DFT results

Within r2SCAN+rVV10 shifted to the HSE06 gap, tetragonal InPo2Tl (I4/mcm) is found to have a refractive index at long wavelengths of 3.93, an electronic permittivity of 15.4, a refractive index at 589 nm of 4.87, a birefringence at long wavelengths of 0.144, a birefringence at 589 nm of 0.933 and an onset of direct absorption at 1 per μm of 0.99 eV.

orthorhombic FeO5Sr2Y (Cmc2_1) was studied in r2SCAN+U shifted to the HSE06 gap, where its refractive index at long wavelengths equals 1.93, its electronic permittivity equals 3.72, its refractive index at 589 nm equals 1.97, its birefringence at long wavelengths equals 0.027, its birefringence at 589 nm equals 0.028 and its Abbe number equals 30.

triclinic F6NiRe (P-1) was studied in r2SCAN+U+rVV10 shifted to the HSE06 gap, where its refractive index at long wavelengths equals 1.60, its electronic permittivity equals 2.56, its refractive index at 589 nm equals 1.62, its birefringence at long wavelengths equals 0.152, its birefringence at 589 nm equals 0.163 and its Abbe number equals 50.

monoclinic Ba2CoO8P2 (P2_1/c) was studied in r2SCAN+U shifted to the HSE06 gap, where its refractive index at long wavelengths equals 1.69, its electronic permittivity equals 2.85, its refractive index at 589 nm equals 1.70, its birefringence at long wavelengths equals 0.009, its birefringence at 589 nm equals 0.010 and its Abbe number equals 62.

orthorhombic AtBaH2 (Fmmm) was studied in r2SCAN shifted to the HSE06 gap + SOC, where its refractive index at long wavelengths equals 2.03, its electronic permittivity equals 4.13, its refractive index at 589 nm equals 2.13, its birefringence at long wavelengths equals 0.059, its birefringence at 589 nm equals 0.054 and its Abbe number equals 15.

monoclinic I6KPa (C2/m) was studied in r2SCAN+rVV10 shifted to the HSE06 gap, where its refractive index at long wavelengths equals 2.05, its electronic permittivity equals 4.20, its refractive index at 589 nm equals 2.22, its birefringence at long wavelengths equals 0.027, its birefringence at 589 nm equals 0.045 and its onset of direct absorption at 1 per μm equals 2.70 eV.

monoclinic Ag2SnTe2 (Pm) was studied in r2SCAN+rVV10 shifted to the HSE06 gap, where its refractive index at long wavelengths equals 4.21, its electronic permittivity equals 17.7, its refractive index at 589 nm equals 4.32, its birefringence at long wavelengths equals 0.539, its birefringence at 589 nm equals 0.813 and its onset of direct absorption at 1 per μm equals 0.78 eV.

Within r2SCAN+rVV10 shifted to the HSE06 gap, MgZnTe2 (R3m) is found to have a refractive index at long wavelengths of 2.49, an electronic permittivity of 6.21, a refractive index at 589 nm of 2.71, a birefringence at long wavelengths of 0.022, a birefringence at 589 nm of 0.057 and an onset of direct absorption at 1 per μm of 2.39 eV.

Within r2SCAN+rVV10 shifted to the HSE06 gap, monoclinic Bi2PSbSr6 (P2_1/c) is found to have a refractive index at long wavelengths of 2.92, an electronic permittivity of 8.51, a refractive index at 589 nm of 3.75, a birefringence at long wavelengths of 0.076, a birefringence at 589 nm of 0.274 and an onset of direct absorption at 1 per μm of 1.23 eV.

Within r2SCAN+rVV10 shifted to the HSE06 gap, monoclinic KLiPaS3 (P2_1/m) is found to have a refractive index at long wavelengths of 2.09, an electronic permittivity of 4.38, a refractive index at 589 nm of 2.30, a birefringence at long wavelengths of 0.182, a birefringence at 589 nm of 0.383 and an onset of direct absorption at 1 per μm of 2.15 eV.

Within r2SCAN+rVV10 shifted to the HSE06 gap, monoclinic Cl2PaSe (P2_1/m) is found to have a refractive index at long wavelengths of 2.03, an electronic permittivity of 4.13, a refractive index at 589 nm of 2.11, a birefringence at long wavelengths of 0.139, a birefringence at 589 nm of 0.159 and an onset of direct absorption at 1 per μm of 2.64 eV.

monoclinic barium pyrovanadate (C2/m) was studied in r2SCAN shifted to the HSE06 gap, where its refractive index at long wavelengths equals 1.87, its electronic permittivity equals 3.48, its refractive index at 589 nm equals 1.91, its birefringence at long wavelengths equals 0.082, its birefringence at 589 nm equals 0.088 and its Abbe number equals 27.

rhombohedral BaI6MnNa2 (R3) was studied in r2SCAN+U+rVV10 shifted to the HSE06 gap, where its refractive index at long wavelengths equals 1.93, its electronic permittivity equals 3.71, its refractive index at 589 nm equals 1.99, its birefringence at long wavelengths equals 0.001, its birefringence at 589 nm equals 0.001 and its Abbe number equals 22.

Within r2SCAN+rVV10 shifted to the HSE06 gap, monoclinic Li3Te6U2Y (C2/m) is found to have a refractive index at long wavelengths of 3.04, an electronic permittivity of 9.24, a refractive index at 589 nm of 2.55, a birefringence at long wavelengths of 0.564, a birefringence at 589 nm of 0.548 and an onset of direct absorption at 1 per μm of 1.00 eV.

Rb4InU3O12 (I4/mmm) was studied in r2SCAN+U shifted to the HSE06 gap, where its refractive index at long wavelengths equals 2.04, its electronic permittivity equals 4.16, its refractive index at 589 nm equals 2.10, its Abbe number equals 24, its onset of direct absorption at 1 per μm equals 4.26 eV and its calculated onset above band gap equals 1.45 eV.

Within r2SCAN+rVV10 shifted to the HSE06 gap, trigonal Br8K6Tl (P-31m) is found to have a refractive index at long wavelengths of 1.97, an electronic permittivity of 3.87, a refractive index at 589 nm of 1.27, a birefringence at long wavelengths of 0.074, a birefringence at 589 nm of 0.105 and an onset of direct absorption at 1 per μm of 0.81 eV.

Within r2SCAN shifted to the HSE06 gap, monoclinic O6PuRb2Tl3 (C2/m) is found to have a refractive index at long wavelengths of 2.24, an electronic permittivity of 5.03, a refractive index at 589 nm of 2.42, a birefringence at long wavelengths of 0.092, a birefringence at 589 nm of 0.111 and an onset of direct absorption at 1 per μm of 2.49 eV.

triclinic C28H24N6 (P-1) was studied in r2SCAN+rVV10 shifted to the HSE06 gap, where its refractive index at long wavelengths equals 1.85, its electronic permittivity equals 3.43, its refractive index at 589 nm equals 1.92, its birefringence at long wavelengths equals 0.477, its birefringence at 589 nm equals 0.567 and its Abbe number equals 16.

Within r2SCAN+rVV10 shifted to the HSE06 gap, CsNaCeBr6 (P-31c) is found to have a refractive index at long wavelengths of 1.76, an electronic permittivity of 3.11, a refractive index at 589 nm of 1.87, a birefringence at long wavelengths of 0.003, a birefringence at 589 nm of 0.008 and an onset of direct absorption at 1 per μm of 2.88 eV.

Within r2SCAN+rVV10 shifted to the HSE06 gap, C15H13NiS4 (P-1) is found to have a refractive index at long wavelengths of 2.08, an electronic permittivity of 4.32, a refractive index at 589 nm of 2.21, a birefringence at long wavelengths of 0.627, a birefringence at 589 nm of 0.904 and an onset of direct absorption at 1 per μm of 1.79 eV.

monoclinic C18H6Mn3O12 (P2_1/c) was studied in r2SCAN+rVV10 shifted to the HSE06 gap, where its refractive index at long wavelengths equals 1.84, its electronic permittivity equals 3.38, its refractive index at 589 nm equals 1.89, its birefringence at long wavelengths equals 0.300, its birefringence at 589 nm equals 0.337 and its Abbe number equals 24.

tetragonal Cl2FHSr2 (P-4m2) was studied in r2SCAN shifted to the HSE06 gap, where its refractive index at long wavelengths equals 1.74, its electronic permittivity equals 3.04, its refractive index at 589 nm equals 1.77, its birefringence at long wavelengths equals 0.002, its birefringence at 589 nm equals 0.001 and its Abbe number equals 45.

Within r2SCAN+rVV10 shifted to the HSE06 gap, C14H18N4O12Zn (P-1) is found to have a refractive index at long wavelengths of 1.69, an electronic permittivity of 2.86, a refractive index at 589 nm of 1.72, a birefringence at long wavelengths of 0.324, a birefringence at 589 nm of 0.352 and a Abbe number of 32.

monoclinic C8H8O3 (Cc) was studied in r2SCAN+rVV10 shifted to the HSE06 gap, where its refractive index at long wavelengths equals 1.77, its electronic permittivity equals 3.12, its refractive index at 589 nm equals 1.82, its birefringence at long wavelengths equals 0.436, its birefringence at 589 nm equals 0.522 and its Abbe number equals 17.

monoclinic C17H18O5 (C2) was studied in r2SCAN+rVV10 shifted to the HSE06 gap, where its refractive index at long wavelengths equals 1.74, its electronic permittivity equals 3.03, its refractive index at 589 nm equals 1.81, its birefringence at long wavelengths equals 0.312, its birefringence at 589 nm equals 0.416 and its Abbe number equals 13.

rhombohedral C2H3O3PPb (R-3) was studied in r2SCAN+rVV10 shifted to the HSE06 gap, where its refractive index at long wavelengths equals 1.79, its electronic permittivity equals 3.20, its refractive index at 589 nm equals 1.82, its birefringence at long wavelengths equals 0.051, its birefringence at 589 nm equals 0.059 and its Abbe number equals 33.

Within r2SCAN+U shifted to the HSE06 gap, orthorhombic CaFe5O7 (Cmcm) is found to have a refractive index at long wavelengths of 2.34, an electronic permittivity of 5.48, a refractive index at 589 nm of 2.16, a birefringence at long wavelengths of 0.206, a birefringence at 589 nm of 0.217 and an onset of direct absorption at 1 per μm of 1.72 eV.

Within r2SCAN+rVV10 shifted to the HSE06 gap, monoclinic C4H14Ga2N2Se5 (C2/c) is found to have a refractive index at long wavelengths of 2.06, an electronic permittivity of 4.25, a refractive index at 589 nm of 2.15, a birefringence at long wavelengths of 0.173, a birefringence at 589 nm of 0.216 and an onset of direct absorption at 1 per μm of 2.98 eV.

orthorhombic As2Cs2InRb (Ibam) was studied in r2SCAN+rVV10 shifted to the HSE06 gap, where its refractive index at long wavelengths equals 2.62, its electronic permittivity equals 6.88, its refractive index at 589 nm equals 3.12, its birefringence at long wavelengths equals 0.135, its birefringence at 589 nm equals 0.234 and its onset of direct absorption at 1 per μm equals 1.53 eV.

Within r2SCAN+U shifted to the HSE06 gap, apatite-type Ba5FMn3O12 is found to have a refractive index at long wavelengths of 1.92, an electronic permittivity of 3.68, a refractive index at 589 nm of 1.97, a birefringence at long wavelengths of 0.008, a birefringence at 589 nm of 0.007 and a Abbe number of 23.

Within r2SCAN+rVV10 shifted to the HSE06 gap, KInSnCl4 (I4mm) is found to have a refractive index at long wavelengths of 2.06, an electronic permittivity of 4.26, a refractive index at 589 nm of 2.51, a birefringence at long wavelengths of 0.084, a birefringence at 589 nm of 0.562 and an onset of direct absorption at 1 per μm of 2.14 eV.

Within r2SCAN shifted to the HSE06 gap, hexagonal GaNd3NiSe7 (P6_3) is found to have a refractive index at long wavelengths of 2.70, an electronic permittivity of 7.31, a refractive index at 589 nm of 2.97, a birefringence at long wavelengths of 0.034, a birefringence at 589 nm of 0.096 and an onset of direct absorption at 1 per μm of 2.40 eV.